Computed values

At the transition-state theory on optB88-vdW//r2SCAN+rVV10 level, the reaction SiH2(NEt2)2 → SiH(NEt2)2* + H* (SiH2(NEt2)2 = bis(diethylamino)silane) on clean Ru(0001) (1.57 nm² slab cell, gas phase at 10 Pa) (remark: r2SCAN+rVV10 missed its lab check on sticking probabilities; an upper limit; no saddle was found) shows a log10 of the reaction probability per collision (250 °C) of 0.0.